With r2SCAN, with a core hole, we obtain for Na1 Sb2 V1 in P-6m2, No. 187 (element: Sb) a mean E_B(Sb 3d5/2) with the core hole included of 527.75 eV and a site-to-site spread in Sb 3d5/2 binding energy (max − min) of 0.53 eV.